At the r²SCAN level, P on S's site in Ba2PdAl2Si3S12 (I4/mcm) shows a room-temperature width of the acceptor's emission band of 0.43 eV and a defect's Huang-Rhys factor of 8.5.

According to the study of a defect (r2SCAN, along one configuration coordinate), lithium substituting for zinc in CuZn14Ga3Al6TaV7N32 (P1, #1) has a room-temperature width of the acceptor's emission band of 0.22 eV.

According to r²SCAN, tin substituting for antimony in MgSb2S4 (Pnma, #62) has a room-temperature width of the acceptor's emission band of 0.39 eV.

At the the study of a defect (r2SCAN+rVV10, along one configuration coordinate) level, phosphorus substituting for sulfur in MgCdZnS3 (Cc, #9) shows a room-temperature width of the acceptor's emission band of 0.40 eV and a defect's Huang-Rhys factor of 15.3.